Calculations on a Ga atom (bonded to 4 O; 3.81 Å from the defect) (the higher in coupling of 2 such) at interstitial H (charge -1; as H on metal; nearest metals Zn at 1.6 Å, Zn at 1.7 Å, Zn at 2.9 Å, Ga at 3.2 Å and In at 3.5 Å) in amorphous mixed oxide of indium, gallium and zinc in the atomic proportions 1:1:4 with r²SCAN (remark: such values missed their lab check; a learned potential made the glass; usually not the lowest form at this charge; includes a lasting rearrangement of the glass) yield a quadrupole coupling C_Q of ⁷¹Ga of 12.7 MHz and a field-gradient asymmetry η of 0.59.
Calculations on an O atom (bonded to 1 In, 1 Ga and 1 Zn at 1.94 to 2.10 Å) in amorphous In-Ga-Zn oxide (In:Ga:Zn = 2:1:1) (defect-free, quenched sample 1) with HSE06 on r2SCAN geometries (remark: such values missed their lab check; a learned potential made the glass) yield a quadrupole coupling C_Q of ¹⁷O of -2.60 MHz.
With r2SCAN ΔSCF on r2SCAN+rVV10 geometries, we obtain for a P atom (bonded to 3 C) of gaseous triethylphosphine (PEt3) (isolated, in vacuum) a core-level P 2p3/2 binding energy (from the vacuum level, calibrated to one measured line) of 135.33 eV, a core-level P 2p3/2 binding-energy shift (relative to P bonded to 3 H in gaseous PH3) of -1.71 eV, an initial-state part of the P 2p3/2 shift (relative to P bonded to 3 H in gaseous PH3) of -0.68 eV and a final-state (screening) part of the P 2p3/2 shift (relative to P bonded to 3 H in gaseous PH3) of -1.03 eV.
Calculations on a full inhibitor layer of 1-hexene (bound by BuCHCH2 → C6H11* + ½ H2) on Cu(111) (clean surface) (surface cell area 1.48 nm², 2.7 molecules nm⁻²) with rev-vdW-DF2//r2SCAN+rVV10 (remark: r2SCAN+rVV10 missed its lab check on layers' densities and losses; the full layer is unfavourable at 200 °C and 100 Pa) yield a mean reaction energy per molecule of 0.02 eV and a reaction energy of putting back the most weakly held molecule of 0.05 eV.
Calculations on gaseous HfCl4(NH3) (name: amminetetrachlorohafnium) with binary-encounter-Bethe (BEB) theory on Hartree-Fock orbitals with an ωB97M-V threshold (remark: not checked against measurements; Hartree-Fock's electronic state may differ from DFT's) yield a total electron-impact ionization cross section at 100 eV of 18.0 Å², a total electron-impact ionization cross section at 200 eV of 14.1 Å², a total electron-impact ionization cross section at 500 eV of 8.18 Å² and a total electron-impact ionization cross section at 1000 eV of 4.93 Å².
With ωB97M-V//ωB97X-D3(BJ), we obtain for the gas-phase ion-pair formation e⁻ + SbH2(SMe) → SbH(SMe)⁺ + H⁻ + e⁻ (remark: not checked against measurements) a thermochemical threshold energy at 0 K of 9.34 eV.
Calculations on the gas-phase dissociative ionization e⁻ + BOBr → BO + Br⁺ + 2 e⁻ with CCSD(T)//ωB97X-D3(BJ) (remark: not checked against measurements) yield a thermochemical threshold energy at 0 K of 15.98 eV.
With HSE06, we obtain for an O atom (bonded to 2 Si at 1.61 to 1.64 Å with an angle of 140°; 1.9 Å into the amorphous SiO2 from the interface) in a stack of amorphous InGaZnO4 capped with amorphous SiO2 (remark: one small model of the interface) an intrinsic-atomic-orbital (IAO) charge of O (ground state) of -0.91 e.
Calculations on monoclinic HfO2, space group P21/c, doped with calcium (3.12% of cation sites) and containing 1.56% compensating oxygen vacancies (in-plane cell vectors of the polar phase's (111) plane scaled by -1% biaxial strain, own orientation of lowest energy, one special quasi-random Hf31CaO63 cell) with LDA (remark: not checked against measurements; the monoclinic phase is strongly distorted) yield an energy relative to the polar Pca21 film of 44.3 meV per formula unit.
Calculations on a Zn atom (bonded to 4 O; 1.98 Å from the defect) at an O vacancy (charge +2; the missing O was bonded to 1 Ga and 2 Zn; nearest metals Zn at 2.0 Å, Zn at 2.0 Å, Ga at 2.6 Å, Ga at 2.9 Å and In at 3.7 Å) in amorphous InGaZnO4 with LAK on r2SCAN geometries (remark: such values missed their lab check; a learned potential made the glass; includes a lasting rearrangement of the glass) yield a quadrupole coupling C_Q of ⁶⁷Zn of 28.9 MHz.
Calculations on Ti(CH3CH(CH2)CH3)(CH3)Cl2* → Ti(CH3)Cl2* + CH3CH(CH2)CH3* on the Al-terminated Al3Ti(110) surface with r2SCAN+rVV10//rev-vdW-DF2 (remark: the same calculation in rev-vdW-DF2 missed its lab check) yield an activation barrier from the adsorbed reactant of 0.53 eV.
Calculations on the I3 (T2) fault on the (0001) plane of hexagonal GaAs (gallium arsenide) (P63mc, #186) (with a periodicity of 53 Å) with HSE06 on r2SCAN geometries (remark: a shift away from the gap comes only from the repetition; may be wrong, to judge by measurements) yield a computed band gap narrowing of 0.000 eV, a valence band edge relative to the perfect crystal's of -0.009 eV and a conduction band edge relative to the perfect crystal's of -0.009 eV.
With ωB97M-V/SMD//B3LYP-D4, we obtain for the third intermediate in the aqueous cleavage of the Ge-O bond of Ge(OH)F2-OGe(OH)3 (a cluster model of GeO2) by water (3 further explicit waters, in pure water, associative path; at this point: adduct) a Ge-O Wiberg bond order (bond to the leaving group) of 0.58, an intrinsic atomic orbital charge on the central Ge of 1.77 e and an intrinsic atomic orbital charge on the leaving O of -0.96 e.
With r²SCAN, we obtain for the Ba(Si) defect in 4H-SiC (P63mc, #186) (4H, Si(k) site, q = -2) a distance from Ba to C (the 3 nearest C) of 2.41 Å, a stretching force constant between Ba and C (the 3 nearest C) of 9.0 eV/Å², a distance from Ba to C (the 4th nearest C) of 2.49 Å and a stretching force constant between Ba and C (the 4th nearest C) of 8.0 eV/Å².
With r2SCAN on r2SCAN+rVV10 geometries, we obtain for an unsupported (111) nanosheet comprising 5 cationic layers of orthorhombic Pca21-Hf0.5Zr0.5O2 (polarization along c, alternating Hf and Zr planes, 2 F⁻ adsorbed on the positive surface and as many O replaced by F on the negative surface per 45 Å² cell) (remark: not checked against measurements; includes the effect of the field from its faces' net charge; it may have no barrier to the lower form; only metastable) an excess energy per surface area (mean of both faces, relative to the crystal and free HF and H2O at 0 K) of 0.477 J/m², an energy relative to the bulk monoclinic (P21/c) phase and free HF and H2O at 0 K of 189.8 meV per cation and an energy change from the bare film (per pair of charges put on the faces, taking up HF and giving off H2O, negative if favorable) of -2.653 eV.
Calculations on the etch step (*O)SiF3 + HF(g) + HF(g) → *OH + HF(g) + SiF4(g) (HF breaking the last Si-O back bond, with a second HF as the proton's relay; once the site has reacted with 1 HF) on fluorine-terminated (0001) surface of α-quartz SiO2 (9.7 F atoms per nm²) (cell area 1.44 nm²) with r2SCAN+rVV10 yield a zero-point correction to the reaction energy (from the separated reactants to the separated products) of 0.07 eV.